Computed values

- rhombohedral ZrSrPI (space group R3m, no. 160), (11-20) face, 4.0 Å thick: PBEsol work function 2.77 eV
- Pt2Ag3 (space group P2/m): PBEsol density of states within about 0.4 eV of the Fermi level 0.497 states/eV per atom
- monoclinic ZrTeSe (space group Cm, no. 8): MACE-MPA-0 (machine-learned potential) volume 24.8 Å³/atom
- orthorhombic CuLa3 (space group Pnma, no. 62): MACE-MPA-0 (machine-learned potential) formation energy -0.08 eV/atom